{"compound": "Br1 I2 Tl3", "space_group": "Cmmm", "method": "r²SCAN+rVV10", "volume [A^3/atom]": 38.4}
{"compound": "As2 Hf1 K2 Ni1", "space_group": "P-4m2", "method": "r²SCAN+rVV10", "formation energy per atom [eV atom⁻¹]": -0.67}